crystal	symmetry	system	theory	total magnetic moment per cell [μB]	highest spin moment of any atom [μB]
V2TiMoS8	Pmm2	P substituting for S (next to 2 Mo and 1 V), 12.5% P	M06-SX	1.665	1.765